First-principles data

RbZr2OTe2 in P4/mmm
functional: r2SCAN+rVV10
modulus of rigidity (G): 26 GPa
tensile modulus: 67 GPa

Be2SiC2 in P-4m2
functional: GW (G0W0 from r2SCAN)
calculated E_gap: 1.8 eV

ordered PdGa0.5Al0.5Ge2Ir2Te3 in P2_1
functional: hybrid DFT (HSE06)
calculated E_gap: 0.8 eV

GaAlS3 in P321
functional: r2SCAN+rVV10
average volume per atom: 21 Å^3/atom

ordered Ge0.5Si0.5 in R-3m
functional: DFT (r2SCAN)
volumetric mass density: 3.91 g/cm³
energy relative to competing phases: 13 meV/atom
atomization energy per atom: 4.26 eV/atom

phenakite-type BeP2N4
functional: r2SCAN+rVV10
E_f: -0.9 eV/atom

antifluorite Li2Te
functional: r2SCAN+rVV10
B_0: 28 GPa

ordered Hf0.5Zr0.5OsIrAl(112) slab in P-4m2
functional: DFT (r2SCAN)
surface formation energy: 2.6 J m⁻²

Ti-Fe-Co compound Ti2FeCo5 in P4/mmm, (001) face
functional: DFT (r2SCAN)
surface formation energy: 2.5 J m⁻²

lithium beryllium antimonide LiBeSb in F-43m, start: r²SCAN
functional: G0W0 from r2SCAN
minimum direct G0W0 band gap (r2SCAN starting point): 2.77 eV
G₀W₀/r²SCAN gap difference E_g(direct) − E_g(fundamental): 1.04 eV

tantalum vanadium zinc carbide TaV2ZnC2 in P6_3/mmc, (0001) face
functional: DFT (r2SCAN)
surface formation energy: 1.8 J m⁻²

copper manganese sulfide CuMnS2 in Cm
functional: DFT (r2SCAN)
E_f: -0.7 eV/atom

ytterbium nickel hydride YbNiH3 in Pm-3m
functional: DFT (r2SCAN)
volumetric mass density: 9.20 g/cm³
energy relative to competing phases: 13 meV/atom
atomization energy per atom: 3.28 eV/atom
DOS at E_F: 0.43 per eV per atom

Ni2PdPt2 in R-3m
functional: DFT (r2SCAN)
volumetric mass density: 14.82 g/cm³
energy relative to competing phases: 41 meV/atom
atomization energy per atom: 5.02 eV/atom
DOS at E_F: 0.42 per eV per atom

Ta-Mn-Al compound TaMnAl6 in P4/mmm
functional: DFT (r2SCAN)
volumetric mass density: 5.56 g/cm³
energy relative to competing phases: 13 meV/atom
atomization energy per atom: 4.38 eV/atom
DOS at E_F: 0.20 per eV per atom

HgAs2O6(10-11) slab in P-31m
functional: r2SCAN+rVV10
surface formation energy: 1.0 J m⁻²

indium rhenium nitride InRe3N6 in P6_3/mcm
functional: DFT (r2SCAN)
volumetric mass density: 10.65 g/cm³
energy relative to competing phases: -87 meV/atom
atomization energy per atom: 5.47 eV/atom

zirconium iridium aluminum carbide Zr36IrAl17C18 in Amm2
functional: DFT (r2SCAN)
volumetric mass density: 5.53 g/cm³
atomization energy per atom: 6.44 eV/atom
DOS at E_F: 0.342 per eV per atom

aluminum oxide Al13O20 in C2/m, temperature: 1600
functional: PET-OMat, by classical dynamics at 300 K
linear thermal expansion coefficient at room temperature from molecular dynamics with a universal interatomic potential: 8.7 ppm/K

half-Heusler ScPtSb
functional: r2SCAN+rVV10
magnetization M: 0.0 μB per atom

GaGeSe4(110) slab in I-42m
functional: r2SCAN+rVV10
workfunction: 5.3 eV

CuGe3SbTe(0001) slab in P3m1
functional: r2SCAN+rVV10
surface formation energy: 0.5 J m⁻²

V-Mn-Fe compound V5Mn4Fe in R-3m
functional: DFT (r2SCAN)
magnetization M: 0.2 μB per atom

Ba2HfSnO6 in Fm-3m
functional: hybrid DFT (HSE06)
calculated minimum direct band gap: 5.96 eV
calculated band gap in the presence of spin-orbit coupling: 5.95 eV